Calculated properties

Crystal  Symmetry  Theory  Remark  Average volume per atom [A^3/atom]
Cd1 Mn1 Te2  I-42d, tetragonal  GGA-PBE  not the ground state  33.7